At the r²SCAN+rVV10 level, the reaction C10H23Si* + H2 → C10H24Si + H* at a full inhibitor layer of (dimethylamino)dimethyl(octyl)silane (bound by SiMe2(nOct)(NMe2) + H* → SiC10H23* + C2H7N; 0.7 per nm²) on methylated amorphous SiO2 (a model of SiOCH), with 2.8 Si-CH3 and 1.4 OH per nm² (1.45 nm² cell) (remark: this method missed its lab check on layers' densities and losses; one patch of a glass that a learned potential made; the slab may have a lower form) shows a reaction energy with the products still adsorbed, referenced to the separated reactants of 0.88 eV, a ΔE, separated reactants → separated products of 1.75 eV and a ΔE_des (gaseous product) of 0.87 eV.
According to optB88-vdW//r²SCAN+rVV10, the reaction Hf(NMe2)4 → C8H23HfN4* + H* (by C-H scission; Hf(NMe2)4 = tetrakis(dimethylamido)hafnium) at a full inhibitor layer of pentanenitrile (bound by BuCN → C5H8N* + ½ H2; 2.5 per nm²), less one molecule per cell, on bare ruthenium(0001) (1.57 nm² surface unit cell) (remark: not checked against measurements; no path to this product was searched) has a reaction energy with the products still adsorbed, referenced to the separated reactants of -2.03 eV.
At the rev-vdW-DF2//r²SCAN+rVV10 level, the reaction O-H* + Hf(NEtMe)4 → O-Hf(NEtMe)3* + HNEtMe (Hf(NEtMe)4 = tetrakis(ethylmethylamido)hafnium) on a-InGaZnO4 with an OH site density of 6.9 sites/nm² (2.33 nm² surface unit cell) (remark: not checked against measurements; one patch of a glass that a learned potential made; the slab has a lower form) shows an overall reaction energy, separated reactants to separated products (annealed surface) of -2.53 eV.
According to optB88-vdW//r²SCAN+rVV10, the reaction Ru(tmm)(CO)3 → Ru(tmm)(CO)2* + CO (Ru(tmm)(CO)3 = tricarbonyl(trimethylenemethane)ruthenium) on hydroxylated monoclinic HfO2(-111), with 2.3 terminal OH and 2.3 bridging OH per nm² (1.31 nm² cell) (remark: not checked against measurements) has a reaction energy with the products still adsorbed, referenced to the separated reactants of 0.22 eV, a ΔE, separated reactants → separated products of 0.46 eV and a ΔE_des (gaseous product) of 0.24 eV.
According to optB88-vdW//r²SCAN+rVV10, the reaction Cu(dmap)2 → Cu(dmap)* + dmap* (Cu(dmap)2 = bis(1-dimethylamino-2-propoxo)copper) on bare copper(111) (1.48 nm² surface unit cell) (remark: not checked against measurements) has an energy change from isolated reactants to adsorbed products, surface annealed of -2.79 eV.
At the r²SCAN+rVV10 level, the reaction O-[C4H11Si]* + MoO2Cl2 → O-MoOCl2(O[C4H11Si])* at a full inhibitor layer of butylsilane (bound by SiH3(nBu) + H* → SiC4H11* + H2; 2.7 per nm²), less one molecule per cell, on a-Al2O3 with an OH site density of 7.2 sites/nm² (1.11 nm² surface unit cell) (remark: not checked against measurements; one patch of a glass that a learned potential made; the slab has a lower form) shows a reaction energy with the products still adsorbed, referenced to the separated reactants of -1.17 eV.
At the ωB97M-V//r²SCAN+rVV10 level, the reaction N-H* + Ru(dmbd)(CO)3 → N-Ru(CO)3(dmbd·H)* (Ru(dmbd)(CO)3 = tricarbonyl(2,3-dimethylbutadiene)ruthenium) on NH2/H-terminated Si(100)-(2×1) (one of each per dimer, all NH2 on the same side of the dimer row) (1.18 nm² surface unit cell) (remark: not checked against measurements) shows a reaction energy with the products still adsorbed, referenced to the separated reactants of 0.61 eV.
At the optB88-vdW//r²SCAN+rVV10 level, the reaction Si-H* + Mo(PhEt)2 → Si-Mo(PhEt)(PhEt·H)* (Mo(PhEt)2 = bis(ethylbenzene)molybdenum) on (0001)-oriented 4H-SiC whose topmost Si atoms each carry one chemisorbed H (0.98 nm² surface unit cell) (remark: not checked against measurements; a structure isn't fully relaxed; on the hexagonally stacked one of this polytype's two terraces; other bonds change too) shows a reaction energy with the products still adsorbed, referenced to the separated reactants of 1.99 eV.
At the r²SCAN+rVV10 level, the reaction MoCl5 → MoCl4* + Cl* at a full inhibitor layer of pentanenitrile (bound by BuCN → C5H8N* + ½ H2; 2.8 per nm²), less one molecule per cell, on bare TiN(100) surface (1.78 nm² surface unit cell) (remark: not checked against measurements; its electronic state is in doubt) shows a reaction energy with the products still adsorbed, referenced to the separated reactants of -5.75 eV.
At the RPBE//r²SCAN+rVV10 level, the reaction C11H26NSi* → C8H17* + C3H9NSi* at a full inhibitor layer of (dimethylamino)dimethyl(octyl)silane (bound by SiMe2(nOct)(NMe2) → SiC11H26N* + CH3*; 1.3 per nm²) on bare tungsten(110) (1.48 nm² surface unit cell) (remark: r2SCAN+rVV10 missed its lab check on layers' densities and losses; the products may lie far above their lowest places) shows a reaction energy before product desorption of -0.21 eV.
According to optB88-vdW//r²SCAN+rVV10, the reaction [C2H5O]* + Ru(tmm)(CO)3 → [C2H5O]Ru(tmm)(CO)2* + CO (Ru(tmm)(CO)3 = tricarbonyl(trimethylenemethane)ruthenium) at a full inhibitor layer of ethanol (bound by EtOH + OH* → C2H5O* + H2O; 3.4 per nm²) on OH-terminated a-MoO3 (4.1 OH/nm²) as a model for molybdenum native oxide (1.46 nm² surface unit cell) (remark: not checked against measurements; one patch of a glass that a learned potential made) has a ΔE, separated reactants → separated products of 1.12 eV.
According to rev-vdW-DF2//r²SCAN+rVV10, the reaction Ru(cymene)(chd) → Ru(cymene)* + chd (Ru(cymene)(chd) = (1,3-cyclohexadiene)(p-cymene)ruthenium) on OH-covered wurtzite CoO(0001) (5.7 bridging OH/nm²) as a model for the native oxide on Co (1.40 nm² surface unit cell) (remark: not checked against measurements; this method nearly closes the oxide's gap) has a reaction energy with the products still adsorbed, referenced to the separated reactants of -0.19 eV.
At the optB88-vdW//r²SCAN+rVV10 level, the reaction Ru(C5H5)* + H2 → RuH* + CpH on β-Si3N4(0001) with 6.0 OH and 6.0 NH per nm², carrying the product of O-H* + RuCp2 → O-Ru(C5H5)* + CpH (1.50 nm² cell) (remark: not checked against measurements; the slab has a lower form) shows a ΔE, separated reactants → separated products of 2.71 eV.
At the optB88-vdW//r²SCAN+rVV10 level, the reaction Hf(NMe2)4 → C8H23HfN4* + H* (by C-H scission; Hf(NMe2)4 = tetrakis(dimethylamido)hafnium) at a full inhibitor layer of acetic acid (bound by AcOH → C2H3O2* + ½ H2; 7.2 per nm²) on bare Pt(111) (1.67 nm² cell) (remark: not checked against measurements; a product has no bond to the surface, and might desorb; includes a rearrangement of the surface; the inhibitors move aside, over an unknown barrier) shows a reaction energy with the products still adsorbed, referenced to the separated reactants of -1.33 eV.
According to rev-vdW-DF2//r²SCAN+rVV10, the reaction HfCpCl3 → HfCl3* + C5H5* (HfCpCl3 = trichloro(cyclopentadienyl)hafnium) on bare cobalt(0001) (0.84 nm² surface unit cell) (remark: not checked against measurements) has a reaction energy with the products still adsorbed, referenced to the separated reactants of -2.19 eV.
At the rev-vdW-DF2//r²SCAN+rVV10 level, the reaction C4H10O3P* + H2O → BuPO3H2 + OH* at a full inhibitor layer of butylphosphonic acid (bound by BuPO3H2 → PC4H10O3* + ½ H2; 5.2 per nm²) on uncovered cubic TaN(100) in a distorted form (1.54 nm² surface unit cell) (remark: r2SCAN+rVV10 missed its lab check on layers' densities and losses; other bonds change too; the ideal slab's distortion is peculiar to this cell; the reference surface relaxed to a lower form) shows a reaction energy with the products still adsorbed, referenced to the separated reactants of 0.14 eV.
According to r²SCAN+rVV10, the reaction MoF6 → MoF5* + F* at a full inhibitor layer of pyridine (bound by pyridine → C5H4N* + ½ H2; 4.6 per nm²) on bare molybdenum(110) (1.54 nm² surface unit cell) (remark: not checked against measurements) has a reaction energy with the products still adsorbed, referenced to the separated reactants of -1.74 eV.
At the rev-vdW-DF2//r²SCAN+rVV10 level, the reaction Ru(dmbd)(CO)3 → Ru(dmbd)(CO)2* + CO (Ru(dmbd)(CO)3 = tricarbonyl(2,3-dimethylbutadiene)ruthenium) on hydroxylated rutile SnO2 (110) slab with 4.7 terminal OH/nm² and 4.7 bridging OH/nm² (1.29 nm² surface unit cell) (remark: not checked against measurements; sensitive to the slab's thickness) shows a reaction energy with the products still adsorbed, referenced to the separated reactants of 0.83 eV, a ΔE, separated reactants → separated products of 0.89 eV and a ΔE_des (gaseous product) of 0.06 eV.
According to optB88-vdW//r²SCAN+rVV10, the reaction C5H14NSi* → CH3* + C4H11NSi* at a full inhibitor layer of (dimethylamino)trimethylsilane (bound by SiMe3(NMe2) → SiC5H14N* + H*; 2.7 per nm²) on CoSi2(111) terminating in a Si-Co-Si sandwich layer, without adsorbates (1.10 nm² surface unit cell) (remark: r2SCAN+rVV10 missed its lab check on layers' densities and losses; the products may lie far above their lowest places) has a reaction energy before product desorption of 0.48 eV.
According to rev-vdW-DF2//r²SCAN+rVV10, the reaction Ru(dmbd)(CO)3 → Ru(dmbd)(CO)2* + CO (Ru(dmbd)(CO)3 = tricarbonyl(2,3-dimethylbutadiene)ruthenium) on hydroxylated wurtzite ZnO(0001) (5.6 bridging OH/nm²) (1.08 nm² surface unit cell) (remark: not checked against measurements; the polar slab has an unscreened field) has a reaction energy with the products still adsorbed, referenced to the separated reactants of 0.24 eV, a ΔE, separated reactants → separated products of 0.46 eV and a ΔE_des (gaseous product) of 0.22 eV.
According to rev-vdW-DF2//r²SCAN+rVV10, the reaction Ge-H* + MoCl5 → Ge-MoCl4* + HCl on Si-OH/Ge-H-terminated Si0.5Ge0.5(100), every dimer having OH on its Si and H on its Ge, on alternate sides of the row (1.22 nm² surface unit cell) (remark: not checked against measurements; one random arrangement of the alloy) has a ΔE, separated reactants → separated products of -1.00 eV.
At the optB88-vdW//r²SCAN+rVV10 level, the reaction Ru(EtCp)2 → C14H17Ru* + H* (by C-H scission; Ru(EtCp)2 = bis(ethylcyclopentadienyl)ruthenium) at a full inhibitor layer of butanethiol (bound by BuSH → C4H9S* + ½ H2; 7.0 per nm²), less one molecule per cell, on bare Rh(111) (0.99 nm² cell) (remark: not checked against measurements; its electronic state is in doubt; r2SCAN+rVV10's magnetism here may be an artefact; the reference layer relaxed to a lower form) shows a reaction energy with the products still adsorbed, referenced to the separated reactants of 2.71 eV.
According to r²SCAN+rVV10, the reaction AsH3 → AsH2* + H* on Ge(100)-2×1:H, with a single H on every dimer atom (1.28 nm² surface unit cell) (remark: not checked against measurements) has a reaction energy with the products still adsorbed, referenced to the separated reactants of 0.34 eV.
According to HSE06-D3(BJ)//r²SCAN+rVV10, the reaction O-H* + Mo(PhEt)2 → O-Mo(PhEt)(PhEt·H)* (Mo(PhEt)2 = bis(ethylbenzene)molybdenum) on a-Si2N2O with NH2, OH and NH surface densities of 1.7, 3.4 and 3.4 nm⁻² (1.18 nm² surface unit cell) (remark: not checked against measurements; its edge-sharing tetrahedra may be unusually reactive; one patch of a glass that a learned potential made; the slab has a lower form) has a reaction energy with the products still adsorbed, referenced to the separated reactants of -0.08 eV.